When NiCu5 (C2/m) is calculated with PW91, the density of states within about 0.2 eV of the Fermi level is 0.413 states/eV per atom.

When Ba3Cd2Sb4(010) (C2/m) (thickness t = 9.9 Å) is calculated with LDA (remark: doubtful), the work function is 3.58 eV.

When a neutral missing Sc atom (site 3 of 4) in Y3Sc4InN8 (Pm) (supercell of 32 atoms) is calculated with PBE (remark: doubtful: the moment doesn't fit the electron count, so bands are partly filled on this k-mesh), the net spin moment of the cell is 1.522 μB and the largest spin moment on one atom is 0.240 μB.

When a sheet of TiAsI (P3m1) (2L) is calculated with rev-vdW-DF2, the mean distance to the nearest neighbour is 2.634 Å, the height between the outermost atoms is 9.475 Å and the mean spacing of the layers is 6.293 Å.

We ran r2SCAN on a neutral missing Ir atom in IrMoO5 (Amm2) (supercell size: 28 atoms, reference: pure elements) (remark: doubtful: it includes the strain energy of another functional's geometry) and found that its formation energy is 2.51 eV.

When a neutral O vacancy (next to 2 Hf and 1 V) in HfVO4 (Cmmm) (24-atom cell) is calculated with PBE, the density of states within about 0.4 eV of the Fermi level is 0.482 states/eV per atom, the spin polarisation near the Fermi level is 99.44 % and the net spin moment of the cell is 6 μB.

When CuCrF4 (Cmmm) is calculated with PBE, the net magnetic moment is 0.50 μB per atom.

When L21 TiCo2Sn(110) (thickness t = 4.2 Å) is calculated with r2SCAN (remark: doubtful), the density of states within about 0.2 eV of the Fermi level is 0.761 states/eV per atom, the spin polarisation near the Fermi level is -27.87 % and the largest spin moment on one atom is 1.033 μB.

We ran PET-MAD-S 1.6 (machine-learned potential) on the (110) surface of LiAgF2 (Pmn21) (8.5 Å film) and found that its surface energy is 0.35 J/m².

When the (010) surface of Mg2HgZnO4 (Amm2) (4.0 Å film) is calculated with MACE-MPA-0 (machine-learned potential) (remark: doubtful: the cells may differ in a second way, such as a distortion that only some of them made, so their differences needn't come from the stated change), the surface energy is 2.48 J/m².

When BaCaSn2O6 (I-42m) is calculated with MACE-MPA-0+D3(BJ) (machine-learned potential), the volume is 13.6 Å³ per atom.

We ran LDA on Mg2CdHg2S2Te3(010) (Cm) (thickness t = 4.4 Å) and found that its surface energy is 0.33 J/m².

When TiWMoC2 (R3m) is calculated with rev-vdW-DF2, the density of states within about 0.4 eV of the Fermi level is 0.590 states/eV per atom.

We ran PBE0@PBE on N on the O site (next to 3 Sn) in HfSnO4 (P-3m1) (1-in-16 replacement) (remark: doubtful) and found that its calculated widest gap near the Fermi level is 3.059 eV.

When a neutral missing O atom (site 1 of 2) in MgC4H4O4 (C2) (supercell size: 26 atoms, reference: pure elements) is calculated with r2SCAN (remark: doubtful: it includes the strain energy of another functional's geometry), the formation energy is 4.99 eV.

When Zn2HfSnO6 (Cm) is calculated with PBE, the mean electron effective mass is 0.29 electron masses.